Simulation summary

PBEsol+SOC run on NiAs-type MgTe (space group P63/mmc), Cr substituting for Mg, 1 in 24 finished: net spin magnetic moment per cell = 4.005 μ_B, maximum atom-resolved spin moment = 3.624 μ_B, largest absolute orbital contribution to an atom's magnetic moment = 0.013 μ_B
optB88-vdW run on (1 1 0)-oriented GaInAs2 surface (space group Pmc2_1), 3.6 Å film finished: EA = 3.7 eV
PET-MAD-S 1.6 (machine-learned potential) run on Ti8Ta6Al (space group R-3) finished: B0 = 128 GPa
r2SCAN+rVV10 run on TiMoSTe3 (space group P3m1) finished: unit-cell edge length a = 3.543 Å, lattice parameter c = 13.62 Å